1. Zr6SiAs2 (P-62m): DFT-r2SCAN atomic volume 20 Å3/atom
2. Nb2Rh3In2 (R-3m): DFT-r2SCAN atomic volume 18 Å3/atom